Computed values

HSE06 run on MnTi3C2As2 [P3m1], neutral As interstitial, 32-atom cell, from the pure elements (remark: doubtful: it includes the strain energy of another functional's geometry) finished: formation enthalpy = 6.5 eV
MACE-MPA-0 (machine-learned potential) run on Sr2HgPBi [P21/m], neutral Bi vacancy, 30-atom cell, from the pure elements finished: formation enthalpy = 1.4 eV
PBEsol run on LiSnBr3, neutral Li vacancy in a sheet, 20-atom cell, from the pure elements (remark: doubtful) finished: formation enthalpy = 3.2 eV
rVV10 run on HfI3 [P-31m], neutral interstitial I, I-rich limit, 24-atom supercell finished: formation enthalpy = 0.8 eV
HSE06 run on Hf2MoGa5 [I4/mmm], neutral Mo vacancy, supercell size: 32 atoms, reference: pure elements (remark: doubtful: it includes the strain energy of another functional's geometry) finished: formation enthalpy = 0.1 eV
SevenNet-0+D3(BJ) (machine-learned potential) run on SnI2O6F2 [P21], neutral I vacancy (site 2 of 2), supercell size: 44 atoms, reference: pure elements finished: formation enthalpy = 4.2 eV
PBEsol run on Y8InSn5 [I-4], neutral Y vacancy (site 2 of 2), supercell size: 28 atoms, reference: pure elements finished: formation enthalpy = 2.9 eV
MACE-MPA-0 (machine-learned potential) run on LaRh2Zn3 [P6/mmm], neutral Rh vacancy, 36-atom cell, from the pure elements finished: formation enthalpy = 1.3 eV
r²SCAN run on ordered GeS0.5Te0.5 [R3m], neutral interstitial Ge, supercell size: 28 atoms, reference: pure elements (remark: doubtful: it includes the strain energy of another functional's geometry) finished: formation enthalpy = 2.5 eV
r²SCAN run on TiTaRu6 [P4/mmm], neutral Ta-on-Ru antisite (next to 8 Ru and 4 Ti), 32-atom cell, from the pure elements finished: formation enthalpy = -0.9 eV
r2SCAN+D3(BJ) run on HfZr2TaSe8 [P2/m], neutral Se vacancy (next to 2 Hf and 1 Zr), 24-atom cell, from the pure elements finished: formation enthalpy = 4.1 eV
r2SCAN+SOC run on HfZr6In [P4/mmm], neutral Zr vacancy (next to 4 In and 8 Zr), 32-atom cell, from the pure elements (remark: doubtful: it includes the strain energy of another functional's geometry) finished: formation enthalpy = 1.8 eV
r2SCAN+SOC run on Zr3RuZn2 [P-3m1], neutral Zn on the Ru site, supercell size: 36 atoms, reference: pure elements (remark: doubtful: it includes the strain energy of another functional's geometry) finished: formation enthalpy = 0.4 eV
optB88-vdW run on Hf6IrSb2 [P31m], neutral Ir on the Hf site (14-fold site), supercell size: 27 atoms, reference: pure elements (remark: doubtful: it includes the strain energy of another functional's geometry) finished: formation enthalpy = 0.8 eV
PET-MAD-S 1.6 (machine-learned potential) run on Ca8Bi5S [I-4], neutral Bi vacancy (site 1 of 2), supercell size: 28 atoms, reference: pure elements finished: formation enthalpy = 1.8 eV
PET-OMat-S (machine-learned potential) run on CaMgLaAg [P4mm], neutral La vacancy, supercell size: 32 atoms, reference: pure elements finished: formation enthalpy = 1.4 eV